First-principles data

crystal	symmetry	case	method	remark	result
Ti2C	I41/amd	-	AM05	-	mean density of states in a window of roughly ±0.4 eV centred on EF 0.530 states/eV per atom
ZnIr4Ca2Ge3	C222	substitutional Ga on the Ge site (5-fold site), substitution level 1/9	PBEsol	-	mean density of states in a window of roughly ±0.4 eV centred on EF 0.368 states/eV per atom
ZrNbTi6Si8	P2/m	-	PBEsol	-	mean density of states in a window of roughly ±0.4 eV centred on EF 0.599 states/eV per atom
SnAuPd2	P4/mmm	neutral vacant Au site, 32 atoms/cell	r2SCAN	-	mean density of states in a window of roughly ±0.4 eV centred on EF 0.464 states/eV per atom
AlPd5Hf	P4/mmm	-	optB88-vdW	-	mean density of states in a window of roughly ±0.4 eV centred on EF 0.205 states/eV per atom; shear modulus (VRH average) 65.52 GPa; modulus of elasticity (Hill average) 172.5 GPa; elastic modulus C11 226.4 GPa; elastic modulus C12 124.6 GPa; elastic modulus C13 121.8 GPa
Mn3Fe2Ge3	P63/mcm	-	HSE06	-	mean density of states in a window of roughly ±0.4 eV centred on EF 0.269 states/eV per atom; spin polarization around the Fermi energy -27.08 %; maximum site-projected spin moment 3.689 Bohr magnetons
ScInTe2	R3m	neutral In vacancy, 28-atom cell	HSE06	-	mean density of states in a window of roughly ±0.4 eV centred on EF 0.125 states/eV per atom
NbTa3C2N2	P3m1	-	r2SCAN+rVV10	-	mean density of states in a window of roughly ±0.4 eV centred on EF 0.538 states/eV per atom
Sn3GaMg4	P4/mmm	-	r2SCAN	doubtful	mean density of states in a window of roughly ±0.4 eV centred on EF 0.412 states/eV per atom
rock-salt YP	Fm-3m	neutral Y interstitial, 32-atom cell	PBEsol	-	mean density of states in a window of roughly ±0.4 eV centred on EF 0.218 states/eV per atom
Cu4NiZr	F-43m	neutral Ni antisite on the Cu site, 24 atoms/cell	HISS	-	mean density of states in a window of roughly ±0.4 eV centred on EF 0.338 states/eV per atom
W3MoGe2Si6	C2/m	Al substituting for Ge, 16.7% Al	PBEsol	-	mean density of states in a window of roughly ±0.4 eV centred on EF 0.187 states/eV per atom
Ga4InPt3La2	C222	-	r2SCAN+rVV10	-	mean density of states in a window of roughly ±0.4 eV centred on EF 0.523 states/eV per atom
CuAgYMg	F-43m	-	r2SCAN	-	mean density of states in a window of roughly ±0.4 eV centred on EF 0.623 states/eV per atom
Al4AgNiCo2	C2/m	substitutional Ir on the Co site, substitution level 1/8	WC	-	mean density of states in a window of roughly ±0.4 eV centred on EF 0.460 states/eV per atom
Ti2IrRhCo2Al2	P-4m2	-	PBEsol	-	mean density of states in a window of roughly ±0.4 eV centred on EF 0.579 states/eV per atom; spin polarization around the Fermi energy 30.13 %; maximum site-projected spin moment 0.889 Bohr magnetons